According to DFT-PBEsol, hexagonal Lu2 N1 Sn1 (P6₃/mmc) has a density of 10.84 g/cm3, an energy relative to the most stable decomposition products of 26 meV per atom and a Fermi-level density of states of 0.28 per eV per atom.

According to r2SCAN+rVV10, orthorhombic Ga3 In1 (Cmcm) has a density of 6.72 g/cm3, an energy relative to the most stable decomposition products of 70 meV per atom, a cohesive energy of 2.87 eV per atom and a Fermi-level density of states of 0.33 per eV per atom.

Experimentally, F1 N1 O1 (solid) has a density of 1.719 g/cm³ (solid, below melting point). At the r2SCAN+rVV10 level, orthorhombic F1 N1 O1 (Pnma) shows a density of 2.10 g/cm3, an energy relative to the most stable decomposition products of -11 meV per atom and a cohesive energy of 3.32 eV per atom.

According to r2SCAN+rVV10, tetragonal Hg1 Mg2 Te4 Zn1 (I-4) has a density of 5.30 g/cm3, an energy relative to the most stable decomposition products of 16 meV per atom and a cohesive energy of 2.68 eV per atom.